First-principles data

1. AlZn2Mn in P4/mmm: r2SCAN meta-GGA theoretical bandgap 0.00 eV